Simulation summary

## LiMg₂Ga in Fm3̄m, #225, neutral interstitial nitrogen, 32-site supercell, all Δμ = 0 relative to the elemental phases
LDA results
defect formation enthalpy ΔHf: -1.31 eV

## In₂TeSe in P1, #1, neutral vacancy on the tellurium sublattice (site 2 of 4), 32-site supercell, all Δμ = 0 relative to the elemental phases
PET-OMat-S (machine-learned potential) results
remark: doubtful: it includes the strain energy of another functional's geometry
defect formation enthalpy ΔHf: 1.14 eV

## GaAlP₂ in P1, #1, neutral vacancy on the gallium sublattice (site 2 of 2), 32-site supercell, all Δμ = 0 relative to the elemental phases
LDA results
remark: doubtful: it includes the strain energy of another functional's geometry
defect formation enthalpy ΔHf: 4.74 eV

## MoSSe in P-6m2, neutral Se-on-Mo antisite (next to 6 Se), 24-atom cell, from the pure elements
PBE+D3(BJ) results
defect formation enthalpy ΔHf: 5.37 eV

## Zr4GeSb7 in Pm, neutral Sb vacancy (site 7 of 7), 24-atom cell, from the pure elements
PBEsol results
defect formation enthalpy ΔHf: 1.37 eV

## eta2-AlCu in C2/m, #12, neutral vacancy on the aluminum sublattice (next to 6 Al and 6 Cu), supercell of 30 atoms, under copper-rich conditions
PBE results
defect formation enthalpy ΔHf: 0.61 eV

## Cs₂HgGeCl₆ in Amm2, #38, neutral vacancy on the chlorine sublattice (next to 1 Ge and 1 Hg), 30-site supercell, all Δμ = 0 relative to the elemental phases
SevenNet-l3i5 (machine-learned potential) results
defect formation enthalpy ΔHf: 1.44 eV

## IrSi2 in Fm-3m, neutral N interstitial, 48-atom cell, Si-rich
r²SCAN results
defect formation enthalpy ΔHf: 0.95 eV

## HfTiSe₄ in P3̄m1, #164, neutral vacancy on the titanium sublattice, 24-site supercell, all Δμ = 0 relative to the elemental phases
MACE-MPA-0 (machine-learned potential) results
remark: doubtful: it includes the strain energy of another functional's geometry
defect formation enthalpy ΔHf: 5.43 eV

## Ag2CO3 in P21/m, neutral Ag interstitial, 36-atom cell, from the pure elements
r²SCAN results
remark: doubtful: it includes the strain energy of another functional's geometry
defect formation enthalpy ΔHf: 2.74 eV

## TaWS₂Se₂ in P3m1, #156, neutral tantalum-on-tungsten antisite defect, 24-site supercell, all Δμ = 0 relative to the elemental phases
r²SCAN results
remark: doubtful: it includes the strain energy of another functional's geometry
defect formation enthalpy ΔHf: -0.95 eV

## Cd₃S₂Se in P3m1, #156, neutral cadmium-on-selenium antisite defect, 24-site supercell, all Δμ = 0 relative to the elemental phases
SevenNet-l3i5+D3(BJ) (machine-learned potential) results
defect formation enthalpy ΔHf: 2.94 eV

## Ru5Ir in R32, neutral Ir vacancy, 24-atom cell, Ir-rich
PBEsol results
defect formation enthalpy ΔHf: 3.33 eV

## PtTe2 in P-3m1, neutral Pt vacancy, 27-atom cell, Te-rich
PBEsol results
remark: doubtful
defect formation enthalpy ΔHf: 0.67 eV

## KFe₂As₂ in I4/mmm, #139, neutral arsenic-on-iron antisite defect, 25-site supercell, all Δμ = 0 relative to the elemental phases
LDA results
defect formation enthalpy ΔHf: 1.38 eV

## Y4Bi3Sb in Pm-3m, neutral Sb-on-Bi antisite, 32-atom cell, from the pure elements
r²SCAN results
defect formation enthalpy ΔHf: -0.54 eV